Computed values

Task: estimate the r2SCAN with semicore states result for an O atom (bonded to 1 In and 3 Zn at 1.94 to 2.19 Å) in amorphous InGaZnO_x (In/Ga/Zn molar ratio 2/1/3) (undefected host, quenched structure no. 6) (remark: such values missed their lab check; a learned potential made the glass).
Answer: nuclear quadrupole coupling constant C_Q of ¹⁷O 1.20 MHz

Task: estimate the LAK on r2SCAN geometries result for an O atom (bonded to 1 Ga and 2 Zn; 3.02 Å from the defect) at an O vacancy holding one H (charge -1; as H on metal; the missing O was bonded to 1 Ga and 3 Zn; nearest metals Zn at 1.5 Å, Ga at 1.7 Å, Zn at 2.0 Å, Zn at 2.3 Å and Ga at 3.4 Å) in amorphous InGaZnO_x (In/Ga/Zn molar ratio 1/3/6) (remark: such values missed their lab check; a learned potential made the glass; metals trap two of the electrons, and in HSE06 such forms are almost never as stable as charge +1).
Answer: nuclear quadrupole coupling constant C_Q of ¹⁷O 4.25 MHz

Task: estimate the r2SCAN with semicore states result for an O atom (bonded to 1 Ga and 3 Zn at 1.87 to 2.05 Å) in a-Ga-Zn-O (cation ratio Ga:Zn = 1:2) (undefected host, quenched structure no. 5) (remark: such values missed their lab check; a learned potential made the glass).
Answer: nuclear quadrupole coupling constant C_Q of ¹⁷O -3.13 MHz

Task: estimate the HSE06 on r2SCAN geometries result for an O atom (bonded to 2 In and 1 Ga; to 3 In and 1 Ga without the defect; 3.18 Å from the defect) at interstitial H (charge -1; as a hydroxyl; nearest metals Ga at 2.3 Å, Ga at 2.5 Å, Ga at 2.5 Å, Ga at 2.6 Å and In at 3.0 Å) in amorphous In-Ga oxide (In:Ga = 1:2) (remark: such values missed their lab check; a learned potential made the glass; metals trap two of the electrons, and in HSE06 such forms are almost never as stable as charge +1; includes a lasting rearrangement of the glass).
Answer: nuclear quadrupole coupling constant C_Q of ¹⁷O 3.82 MHz